According to r2SCAN meta-GGA, the (211) surface of CuMg2InSe4 in I-42m has a surface energy of 0.59 J/m².

At the r2SCAN meta-GGA level, orthorhombic CaTiO3 shows a lattice thermal conductivity along a at 300 K by the Boltzmann equation in r2SCAN of 3.41 W/(m K), a lattice thermal conductivity along b at 300 K by the Boltzmann equation in r2SCAN of 3.03 W/(m K), a lattice thermal conductivity along c at 300 K by the Boltzmann equation in r2SCAN of 3.11 W/(m K), a free path beyond which half of the heat is carried at 300 K by the Boltzmann equation in r2SCAN of 1.6 nm, a mean lattice thermal conductivity with one isotope of each element at 300 K by the Boltzmann equation in r2SCAN of 3.20 W/(m K) and a share of the heat-carrying phonons' scattering that is by four-phonon collisions at 300 K by the Boltzmann equation in r2SCAN of 20.7 %. Measurements on CaTiO3 (Pnma) find a thermal conductivity of 0.0439 W/(cm K) (335.2 K) and a thermal conductivity of 0.0473 W/(cm K), or 4.73 W/(m K) (317.8 K).

According to r2SCAN meta-GGA, the (12-1) surface of La4Se7S in P1 (remark: may be polar) has a surface energy of 0.61 J/m².

According to r2SCAN's bands fitted to HSE06's (with spin-orbit coupling), kesterite Ag2ZnGeS4 has a band gap of the bands used, in HSE06 with spin-orbit coupling of 2.27 eV.

At the r2SCAN meta-GGA level, BiMg2VO6 in Pnma shows a bulk modulus of 87 GPa.

At the DD-r2SCANH with spin-orbit coupling level, BaMg2(AsO4)2 in R-3 shows a calculated band gap of 7.70 eV.

According to DFT (PBEsol), the (103) surface of SrPd2As2 in I4/mmm has a work function of 3.82 eV.

At the r2SCAN+U level, Sr2GdMoO6 in P21/c shows a net moment of 0.00 μB per atom.

According to phonons alone in r2SCAN, at 300 K, BaRh2Ga2 in I4/mmm has a mean free path of electrons at 300 K in r2SCAN of 10.0 nm.

According to r2SCAN meta-GGA, the (0001) surface of CoNb3S6 in P6322 has a work function of 4.66 eV.

According to r2SCAN meta-GGA, Sr2CdWO6 in P21/c has an energy of formation of -2.63 eV per atom.

According to r2SCANh, AgBi3O6 in P2/m has an energy of formation of -0.90 eV per atom.

According to r2SCAN, from the optical spectrum, ScReAl in Imma has a plasma energy of the free electrons of 4.74 eV.

According to HSE06 hybrid DFT, HgCd4Te5 in R3m (temperature: 300) has a lattice thermal conductivity in its best direction at 300 K by the Boltzmann equation in HSE06 of 2.63 W/(m K), a mean lattice thermal conductivity with one isotope of each element at 300 K by the Boltzmann equation in HSE06 of 2.44 W/(m K), a share of the heat-carrying phonons' scattering that is by four-phonon collisions at 300 K by the Boltzmann equation in HSE06 of 30.0 %, a free path beyond which half of the heat is carried at 300 K by the Boltzmann equation in HSE06 of 75.8 nm, a lattice thermal conductivity along a at 300 K by the Boltzmann equation in HSE06 of 2.63 W/(m K) and a lattice thermal conductivity along b at 300 K by the Boltzmann equation in HSE06 of 2.63 W/(m K).

According to r2SCAN meta-GGA, YCuOSe in P4/nmm has a shear modulus of 39 GPa and a Young's modulus of 103 GPa.

According to r2SCAN meta-GGA, MgGa2 in P6/mmm has a net moment of 0.00 μB per atom.

According to phonons alone in r2SCAN, at 300 K, LaZn5 in P6/mmm has a mean free path of electrons at 300 K in r2SCAN, with any correction for spin-orbit coupling of 6.3 nm and a phonon-limited resistivity at 300 K in r2SCAN, with any correction for spin-orbit coupling of 30.84 μΩ cm.

According to Boltzmann equation in r2SCAN, scheelite-type BaWO4 in I41/a has a share of the lattice thermal conductivity that is tunnelling between modes at 300 K by the Boltzmann equation in r2SCAN of 8.52 %, a ratio of the best direction's lattice thermal conductivity to the worst's at 300 K by the Boltzmann equation in r2SCAN of 1.19, a lattice thermal conductivity in r2SCAN at 300 K in the worst direction of 2.23 W/(m K), a mean width of the phonons, as a share of their frequency, at 300 K by the Boltzmann equation in r2SCAN of 2.42 % and a mean lattice thermal conductivity at 300 K by the Boltzmann equation in r2SCAN of 2.50 W/(m K). As measured, BaWO4 (I41/a) has a thermal conductivity of 3 W/(m K) (tetragonal).

At the r2SCAN with the coupling to phonons level, Mg4Al3 in P6/mmm shows a Sommerfeld coefficient γ in r2SCAN, with any correction for spin-orbit coupling of 10.47 mJ/(mol K²).

At the r2SCANh level, BaMg3GeN4 in Cm shows a calculated least direct gap of 2.75 eV, a calculated band gap with spin-orbit coupling of 2.74 eV, a density of 4.61 g/cm³ and an energy above competing phases of 19 meV/atom.

According to Boltzmann transport at a constant relaxation time (r2SCAN's bands fitted to HSE06's, with spin-orbit coupling), Hg2CdTe3 in Cc (temperature: 600, bands: hse06, doping: 19) has a Seebeck coefficient with 10¹⁹ holes per cm³ at 600 K from the bands alone of 301 μV/K, a conductivity mass with 10¹⁹ holes per cm³ at 600 K of 0.48 mₑ, a complexity factor with 10¹⁹ holes per cm³ at 600 K of 1.6, a peak power factor with holes at 600 K for 10 fs of 13.1 μW/(cm K²), a peak power factor with holes at 600 K for 10 fs along the best axis of 13.2 μW/(cm K²) and a ratio of the best axis's peak power factor with holes at 600 K to the worst axis's at that doping of 1.0.

According to r2SCAN meta-GGA, TbFeGe in P4/nmm (remark: 4f moments left out) has a largest atomic moment of 3.03 μB, a magnetisation of 0.56 T, a size of the spin polarisation at Fermi level of 72 % and a lead of parallel spins over the best other order of 7 meV per magnetic atom.

At the r2SCANh, of the electrons alone, at long wavelengths level, CdZn2S3 in Cmc21 shows a birefringence of 0.014 and a refractive index of 2.271.

According to r2SCANh, MgBe2Te3 in Cc has an electronic permittivity of 6.05, a lowest optical vibration at Γ of 59 cm⁻¹ and a highest vibration at Γ, with the longitudinal shift of 470 cm⁻¹.